γ-NaBH$_4$
functional: the RPA on a reaction (on r2SCAN's orbitals)
mean energy to give off all its H2 by the RPA: 1.07 eV per molecule

orthorhombic Li$_3$RhH$_4$ in Cmcm
functional: the RPA on a reaction (on r2SCAN's orbitals)
mean energy to give off all its H2 by the RPA: 1.52 eV per molecule

alpha-NaAlH$_4$
functional: the RPA on a reaction (on r2SCAN's orbitals)
mean energy to give off all its H2 by the RPA: 0.74 eV per molecule

cubic LiYRuH$_6$ in F$\bar{4}$3m
functional: the RPA on a reaction (on r2SCAN's orbitals)
mean energy to give off all its H2 by the RPA: 1.43 eV per molecule

cubic K$_2$SiH$_6$ in Fm$\bar{3}$m
functional: the RPA on a reaction (on r2SCAN's orbitals, with some energies from r2SCAN)
remark: with the correction of another form of a product
mean energy to give off all its H2 by the RPA: 0.63 eV per molecule

fluorite-type NbH$_2$ in Fm$\bar{3}$m, reaction: emptying_H2
functional: the RPA on a reaction (on r2SCAN's orbitals)
mean energy to give off all its H2 by the RPA: 0.61 eV per molecule

tetragonal Cs$_3$Mg$_2$H$_7$ in I4/mmm
functional: the RPA on a reaction (on r2SCAN's orbitals, with some energies from r2SCAN)
remark: from its rivals
mean energy to give off all its H2 by the RPA: 1.25 eV per molecule

rhombohedral Li$_3$AlH$_6$ in R$\bar{3}$
functional: the RPA on a reaction (on r2SCAN's orbitals)
mean energy to give off all its H2 by the RPA: 0.98 eV per molecule

rhombohedral LiMgH$_3$ in R3c
functional: the RPA on a reaction (on r2SCAN's orbitals, with some energies from r2SCAN)
remark: from its rivals
mean energy to give off all its H2 by the RPA: 1.14 eV per molecule

alpha-LiAlH$_4$ in P2$_1$/c
functional: the RPA on a reaction (on r2SCAN's orbitals, with some energies from r2SCAN)
remark: from its rivals
mean energy to give off all its H2 by the RPA: 0.55 eV per molecule

monoclinic Na$_2$GaH$_5$ in C2/c, reaction: emptying_H2
functional: the RPA on a reaction (on r2SCAN's orbitals)
mean energy to give off all its H2 by the RPA: 0.07 eV per molecule

rhombohedral CsMgH$_3$ in R$\bar{3}$m
functional: the RPA on a reaction (on r2SCAN's orbitals)
mean energy to give off all its H2 by the RPA: 1.17 eV per molecule